When an N dangling bond (backed by two Si) near the interface of SiO2 on Si3N4 (model 2) (1.2 Å into the amorphous Si3N4 from interface 2) is calculated with HSE06 (remark: one site in one model; the glass itself may hold the carrier; this method missed its lab check), the defect level (+1/0) above EV of a-Si3N4 is 0.11 eV, the (+1/0) charge transition level below the CBM of amorphous Si3N4 is 4.34 eV, the defect level (+1/0) above EV of a-SiO2 is 2.73 eV and the (+1/0) charge transition level below the CBM of amorphous SiO2 is 4.75 eV.